Calculations on BiAuS2 (#166) ((0001) biaxial strain, ε = +1.5%) with r2SCAN meta-GGA (remark: without LO-TO splitting) yield a maximum zone-center phonon frequency (no LO-TO splitting) of 389 cm^-1.